{"formula": "Pt3SeS3Te2", "sg": "P3m1", "case": "P3m1 order with 17% unlike pairs", "xc": "OFR2", "remark": "doubtful: it includes the strain energy of another functional's geometry", "energy difference ΔE with respect to the P3m1 arrangement having 33% dissimilar-atom pairs [meV atom⁻¹]": -0.456}
{"formula": "Ni3Co3Ga2", "sg": "Pmmm", "case": "under biaxial strain of +3.6% in the (001) plane, other dimensions fixed", "xc": "HSE", "remark": "doubtful: it relaxed to a cell whose proportions differ from the given one's by over 8%", "net magnetic moment μ [μ_B/atom]": 0.88}
{"formula": "UAu2", "sg": "P6/mmm", "xc": "LDA", "remark": "not the ground state", "calculated band-gap energy [eV]": 0.00}
{"formula": "TiWNiSi3", "sg": "Amm2", "xc": "MACE-MPA-0 (machine-learned potential)", "remark": "doubtful: it relaxed to a cell whose proportions differ from the given one's by over 8%", "Hill-averaged shear modulus GH [GPa]": 71.49, "polycrystalline Young's modulus (Hill) [GPa]": 184.1, "Voigt-Reuss-Hill Poisson ratio ν_VRH": 0.288, "longitudinal sound speed in the polycrystalline material [km/s]": 5.614, "transverse elastic wave velocity in the polycrystal [km/s]": 3.064, "θD from elastic constants [K]": 426.0}
{"formula": "FePd3", "sg": "I4/mmm", "xc": "EAM (force field)", "lowest zone-center optical phonon frequency (negative if imaginary) [cm-1]": 137.5}
{"formula": "HfZr2Pt4Ge4", "sg": "Immm", "case": "at a pressure of 4 GPa", "xc": "HSE", "remark": "doubtful: the average over energy may be far from the value at the Fermi level itself, and can even change the other way", "N(E) within ~0.4 eV of EF [states/eV per atom]": 0.215}
{"formula": "ScSiS3", "sg": "P-31m", "xc": "HSE06+D3", "V/N [Å³/atom]": 21.8}
{"formula": "TiInCl6", "sg": "R-3", "xc": "HSE", "elastic tensor component C33 [GPa]": 54.32, "elastic tensor component C44 [GPa]": 24.32, "Voigt-Reuss-Hill Poisson ratio ν_VRH": 0.164, "longitudinal sound speed in the polycrystalline material [km/s]": 3.764, "transverse elastic wave velocity in the polycrystal [km/s]": 2.385, "θD from elastic constants [K]": 268.8}
{"formula": "ordered Ti0.75Hf0.25C", "sg": "Cmmm", "case": "under biaxial strain of -3% in the (001) plane, other dimensions fixed", "xc": "HSE", "calculated band-gap energy [eV]": 0.00}
{"formula": "Sc4CoAg3", "sg": "P4/mmm", "case": "+3.6% uniaxial strain parallel to [001]", "xc": "PET-OMat-S (machine-learned potential)", "V/N [Å³/atom]": 19.1}
{"formula": "Ir2PtNiSi4", "sg": "Amm2", "xc": "r²SCAN", "density [g/cm3]": 11.75, "mean NN distance [Å]": 2.388, "a [Å]": 3.565, "cell parameter along the c axis [Å]": 10.02, "mean bond length between the Ir site and its 11 nearest neighbours [Å]": 2.687}
{"formula": "Cu3Au-type VPt3", "case": "+3% biaxial strain parallel to (001)", "xc": "WC", "remark": "doubtful", "Fermi-surface average of vF [10⁵ m/s]": 2.424}
{"formula": "BaSrPbF6", "sg": "Imm2", "case": "under uniaxial strain of +2% in the [100] direction, other dimensions fixed", "xc": "HSE", "calculated band-gap energy [eV]": 6.37}
{"formula": "Sr3RuFe2O9", "sg": "P-3m1", "xc": "GGA-PBEsol", "V/N [Å³/atom]": 11.4}
{"formula": "CaYSe2", "sg": "R-3m", "xc": "WC", "N(E) within ~0.2 eV of EF [states/eV per atom]": 0.378, "Fermi-surface average of vF [10⁵ m/s]": 6.177}
{"formula": "Ru2CoAgAl6", "sg": "Amm2", "xc": "BEEF-vdW", "remark": "doubtful: it includes the strain energy of another functional's geometry", "E_form [eV atom⁻¹]": -0.42}